Tl2CSe2S [Cc] was studied in hybrid DFT (HSE06) (remark: doubtful: it includes the strain energy of another functional's geometry), where its energy of mixing from Tl2CS3 and Tl2CSe3 in the C2/c structure equals -4.443 meV/atom.